* C14 ScMn2 (space group P63/mmc): vdW-DF3-opt2 spin moment of manganese 1.03 μ_B
* B₄Mn₃ (space group Immm, orthorhombic): r²SCAN+D4 spin moment of manganese 2.42 μ_B [expt.: ordered moment 0.44 μB (orthorhombic, for Mn, 4.2 K, Mn II site)]